Compound, Symmetry, System, Functional, Result
Mn3Al9Si, P63/mmc, -, r2SCAN, B0 117 GPa
monoclinic LiLa₃Ge₃, C2/m, -, r2SCAN, density ρ 5.99 g cm⁻³; formation energy with respect to competing phases 42 meV/atom; E_coh 4.43 eV per atom; Fermi-level density of states 0.36 per eV per atom
orthorhombic CsNa₂F₃, Immm, -, HSE06, calculated energy gap 7.86 eV
monoclinic ordered Ga₀.₇₅Al₀.₂₅N, Cm, Sb_Al center, "r2SCAN, against HSE06's band edges", "donor energy level below the bottom of the conduction band 0.79 eV; ionization energy of the deepest defect level, measured from the nearer band edge 1.19 eV"